Calculated properties

V8Bi7TlO32 [P2] by r²SCAN -> calculated VBM–CBM gap 1.62 eV
IrNiP [P4/nmm] by r²SCAN -> total magnetic moment per atom 0.00 Bohr magnetons per atom
IrBaAs3 [I4mm] by r²SCAN -> modulus of rigidity (G) 48 GPa, modulus of elasticity 124 GPa
Cu3VSe4 [I-42m], (001) surface by r²SCAN -> work function φ 5.43 eV
CoFe4As4 [I4/m] by r²SCAN -> volumetric mass density 6.89 g/cm3, formation energy with respect to competing phases 103 meV per atom, atomisation energy per atom 3.93 eV atom⁻¹, total DOS at the Fermi energy 0.34 per eV per atom
V3Pd21In8 [Fm-3m] by r²SCAN -> total magnetic moment per atom 0.00 Bohr magnetons per atom
GaPt2Se6 [C2/m] by r2SCAN+D4 -> ΔE_f -0.44 eV atom⁻¹
TaNaN2 [R-3m] by RPA on RPBE's orbitals, for r2SCAN's lowest face -> E_surf (RPA) 0.99 J/m^2
CuTi3Si3 [Cmcm] by r²SCAN -> atomic volume 14.4 Å3/atom
ZnYAsO [P4/nmm] by r2SCAN+rVV10 -> ΔE_f -2.06 eV atom⁻¹
(1 0 0)-oriented RhSiP surface [Pmn2_1] by r²SCAN -> work function φ 4.81 eV
pyrite PtN2 by TASK -> calculated direct–fundamental bandgap difference (TASK) 0.29 eV
Ni2Sc5Sb [I4/mcm] by r²SCAN -> average energy of a set of vacancies 1.22 eV
V7S12 [C2/m] by r²SCAN -> volumetric mass density 3.03 g/cm3, formation energy with respect to competing phases 38 meV per atom, atomisation energy per atom 4.70 eV atom⁻¹, total DOS at the Fermi energy 0.21 per eV per atom
(0 1 0)-oriented BeS surface [Cc] by r²SCAN -> specific surface energy 0.47 J/m^2
VMg3S4 [Cmmm] by r²SCAN -> maximum atomic magnetic moment μ_max 2.43 μB, μ_0M 0.00 T, energy change from FM to the most stable non-FM ordering -55 meV per magnetic atom
ordered In1.5Al0.5F3 [Immm] by HSEsol -> ΔE_f -2.45 eV atom⁻¹
SnNaP [R3m] by r2SCAN+rVV10 -> atomic volume 25.5 Å3/atom
(2 0 -1)-oriented ordered Ga0.5Al1.5O3 surface [Cm] by r²SCAN -> specific surface energy 1.35 J/m^2
BeSiP2 [I-42d] by the study of doping limits (r2SCAN, against HSE06's band edges) -> p-type dopability limit above the valence band edge 0.00 eV, n-type Fermi-level limit below E_C -0.36 eV
(11-20)-oriented AlCoTe3 surface [R3m], treated as non-magnetic by r2SCAN+rVV10 -> IP 4.82 eV
Al10BeZn5MgGeO24 [Cm] by r²SCAN -> ΔE_f -2.81 eV atom⁻¹
Hg2CdZnSe4 [I-4] by HSE06 -> calculated VBM–CBM gap 0.83 eV
Ti5Ca6H4O14 [P1], treated as non-magnetic by r2SCAN+U -> ΔE_f -2.82 eV atom⁻¹
BaSnP2O8 [C2/m] by r²SCAN -> volumetric mass density 4.34 g/cm3, formation energy with respect to competing phases -29 meV per atom, atomisation energy per atom 5.49 eV atom⁻¹ [experiment: density 4.369 g/cm³ (single crystal, 298 K, X-ray density, single-crystal X-ray diffraction)]
LaBa24O25 [R-3m] by r²SCAN -> modulus of rigidity (G) 37 GPa, modulus of elasticity 95 GPa
TiNb4Se10 [Pm] by r2SCAN+rVV10 -> atomic volume 27.0 Å3/atom
Sn2HfO6 [Cmmm] by r²SCAN -> total magnetic moment per atom 0.00 Bohr magnetons per atom
Ca4Fe14O25 [C2] by r2SCAN+U -> E_form of the lowest-energy stoichiometric antisite pair 0.99 eV
(0 1 1)-oriented orthorhombic Cr2B surface by r²SCAN -> specific surface energy 3.09 J/m^2
GaVP4O14 [P2_1] by HSE06 -> calculated minimum direct band gap 2.49 eV, calculated E_gap with SO coupling 2.49 eV
TiNi2Pt [Cmcm], (112) surface, no spin by r²SCAN -> work function φ 4.46 eV